Calculated properties

With LAK, we obtain for a (101̄0)-oriented surface of trigonal Sn₃SeTe₂ (space group P3̄m1) (t_film = 15.1 Å) a calculated smallest direct gap of 0.236 eV. With PET-OMAD-S (machine-learned potential), we obtain for Se(Au)[0] (4-fold site) in β-gold monoselenide (space group C2/m) (36-atom host supercell, Se-rich regime) (remark: doubtful: it includes the strain energy of another functional's geometry) a formation energy of 0.41 eV. With DFT (PBE), we obtain for Co substituting for Cr in AgCrZrSe4 (space group P2/m) (1 in 4) a net spin moment of the cell of 9 μB and a largest spin moment on one atom of 2.764 μB. Calculations on a (110) film of BaCl2 (about 10 Å thick, with Pb for the outermost Ba) with DFT (PBE) yield a mean distance to the nearest neighbour of 2.929 Å, a height between the outermost atoms of 7.631 Å and a distance from a replaced site to the nearest atom of the rest of the film of 2.831 Å. With DFT (PBEsol), we obtain for a (010)-oriented surface of orthorhombic TiSnO₄ (space group Cmmm) (t_film = 10.1 Å) an electron affinity of 5.86 eV. Calculations on a (100)-oriented surface of orthorhombic PtPdSi₂ (space group Pmn2₁) (t_film = 3.5 Å) with DFT (PBE) (remark: doubtful: it includes the strain energy of another functional's geometry) yield a surface energy of 1.14 J/m2. Calculations on orthorhombic PtCu₄ (space group Immm) with DFT-LDA yield a density of states within about 0.2 eV of the Fermi level of 0.360 states/eV per atom. With DFT-LDA, we obtain for a (0001)-oriented slab of Mn₃Ir (approx. thickness 8 Å, Mg instead of the outermost Mn) a density of states within about 0.2 eV of the Fermi level of 1.009 states/eV per atom. Calculations on N(O) (site 1 of 4) in monoclinic Y₂TaNbO₈ (space group C2) (1 in every 16 substituted) with DFT (PBEsol) yield a net spin moment of the cell of 1 μB and a largest spin moment on one atom of 0.492 μB. Calculations on orthorhombic Ga₅P₂As₃ (space group Imm2) with GLLB-SC yield a mean electron effective mass of 0.08 m_e. Calculations on RuIr2NiSi8 (space group Cmmm) with PET-OMat-S (machine-learned potential) yield a volume of 15.0 Å³/atom. With SevenNet-0 (machine-learned potential), we obtain for the (111) surface of L12 La3In (space group Pm-3m) (14.7 Å film) a surface energy of 0.49 J/m2.